{"formula": "Al1 Ca2 Cr1 F10", "sg": "P-1, no. 2", "case": "at 3 gigapascals", "xc": "HSE", "largest spin moment on one atom [μB]": 2.849}
{"formula": "Mo1 Pt1 Ti2", "sg": "P4/mmm, no. 123", "xc": "WC", "remark": "doubtful", "mean Fermi velocity [10⁵ m/s]": 3.192}
{"formula": "Nb2 Ni7", "sg": "C2/m, no. 12", "case": "shear strain of +3% between the [100] and [010] directions", "xc": "r²SCAN", "density of states within about 0.2 eV of the Fermi level [states/eV per atom]": 0.724, "energy relative to the unstrained cell [meV/atom]": 3.832, "shear stress [GPa]": 3.449}
{"formula": "Pb4 Se2 Te3 Zn1", "sg": "I4mm, no. 107", "xc": "GFN1-xTB (tight binding)", "volume [Å³ per atom]": 28.0}